Simulation summary

crystal	symmetry	system	method	result
CsSr2LaRu8As8	P4/mmm	-	r2SCAN	modulus of rigidity (G) 40 GPa; Young's modulus 101 GPa
As2S9	R-3c	-	r2SCAN+rVV10	formation energy 0.0 eV per atom
orthorhombic bismuth iron oxide	-	-	r2SCAN+U	modulus of rigidity (G) 76 GPa; Young's modulus 200 GPa
Co3GeAs2	Pnma	-	r2SCAN	modulus of rigidity (G) 101 GPa; Young's modulus 253 GPa
Sc4Y3NaSi3Te	P4/nmm	-	r2SCAN	ρ 3.91 g/cm^3; energy above the convex hull of competing phases 101 meV atom⁻¹; cohesion energy 4.54 eV per atom; density of states at the Fermi energy 0.50 per eV per atom
W3TaCuSe2S6	P6_3mc	-	HSE06	calculated E_g^dir 1.52 eV
BiAsS4	P2_1	-	r2SCAN+rVV10	modulus of rigidity (G) 10 GPa; Young's modulus 27 GPa
Au2InAl2Sn	Cmc21	interstitial H	r2SCAN	binding energy of an extra hydrogen atom to the host lattice -0.73 eV; relaxation volume of one H interstitial 8.1 Å³; net spin moment change of the simulation cell after inserting one hydrogen atom 0.00 μB